First-principles data

DFT-PBEsol run on Cd3Zn4S7 (R3m) (remark: doubtful) finished: total (electronic + ionic) dielectric constant = 10
PET-OMat-S (machine-learned potential) run on PdSnBi2 (Cmmm, No. 65) finished: volume = 28 A^3/atom
DFT-PBEsol run on Sc2BaSnO6 (R3, No. 146) finished: elastic tensor component C33 = 209.8 GPa, elastic tensor component C44 = 54.35 GPa, Poisson's ratio from the Hill-averaged bulk and shear moduli = 0.300, longitudinal sound speed in the polycrystalline material = 6.394 km s⁻¹, polycrystalline transverse sound velocity = 3.417 km s⁻¹, θD from the mean sound velocity = 480.6 K
rVV10 run on CaGe3S4 (Pm, No. 6), +1.2% biaxial strain in the (010) plane finished: volume = 23 A^3/atom
DFT (r2SCAN) run on WTiSiGe3 (Cm) finished: volume = 15 A^3/atom
HISS run on LuCuOTe (P4/nmm, No. 129) (remark: without LO-TO splitting) finished: highest Γ-point phonon frequency = 525 1/cm
DFT (r2SCAN) run on In3BP3Sb (Amm2, No. 38) finished: volume = 24 A^3/atom
MACE-MPA-0 (machine-learned potential) run on A15 Nb3Sn, +2% uniaxial strain along [111], other dimensions held finished: softest optical mode frequency at q = 0 (negative if unstable) = 77.32 1/cm
SevenNet-l3i5 (machine-learned potential) run on cubic BaSi2 finished: softest optical mode frequency at q = 0 (negative if unstable) = 51.61 1/cm
BLYP run on VNb4 (R-3m), on the lattice of VMo4 finished: density of states N(E) averaged over approximately EF ± 0.2 eV = 1.515 states/eV per atom
PET-OMat-S (machine-learned potential) run on Na2SrPbBr6 (R3) (remark: without LO-TO splitting) finished: highest Γ-point phonon frequency = 143 1/cm
DFT (LDA) run on Ge9Si5 (R3m, No. 160) finished: direction-averaged hole mass mh (harmonic mean) = 0.109 m_0
DFT-PBEsol run on Mg3Zr2 (R-3m, No. 166), +3% biaxial strain in the (0001) plane finished: density of states N(E) averaged over approximately EF ± 0.2 eV = 0.689 states/eV per atom, ΔE vs. the undeformed cell = 13.67 meV/atom, mean in-plane stress σ∥ (positive = tensile) = 3.291 GPa
r²SCAN-L run on V3Al (P4/mmm) finished: volume = 14 A^3/atom
DFT (r2SCAN) run on Na2SnTeO6 (R3, No. 146), +2% uniaxial strain along [0001] finished: ΔE vs. the undeformed cell = 1.385 meV/atom, σ (uniaxial, tension positive) = 1.674 GPa
DFT (r2SCAN) run on Ta3Mn3Ir3Al2Tl (Imm2, No. 44) finished: length of lattice vector a = 4.351 Å, lattice parameter b = 13.06 Å, unit-cell edge length c = 6.187 Å, density = 14.58 g/cm^3, avg. NN distance rNN = 2.609 Å, shortest Al nearest-neighbour distance = 2.614 Å
evGW@r²SCAN run on alpha-AgGaO2 (R-3m, No. 166) finished: theoretical Eg^dir = 3.809 eV [measured: AgGaO2 (β, cristobalite structure, Pna21): band gap 2.18 eV]
DFT-PBEsol run on HfRuFeAl (F-43m, No. 216) finished: formation energy from the elements = -0.5 eV per atom
r²SCAN+SOC run on Mg2Pb3S5 (R-3m) finished: formation energy from the elements = -0.9 eV per atom
DFT-PBEsol run on YAuP2 (I-4m2) finished: softest optical mode frequency at q = 0 (negative if unstable) = -46.30 1/cm
hybrid DFT (HSE06) run on Ge7Si3 (R3m), +0.8% biaxial strain in the (11-20) plane finished: theoretical band gap = 0.9 eV
DFT-PBEsol run on ordered Mo1.5W0.5N (Pmm2, No. 25) finished: formation energy from the elements = -0.4 eV per atom
PBEsol+D3 run on BiSbAs2 (R3m) finished: density of states N(E) averaged over approximately EF ± 0.2 eV = 0.238 states/eV per atom
RPA@r²SCAN run on MoPt (P4/mmm, No. 123) finished: formation energy from the elements = -0.3 eV per atom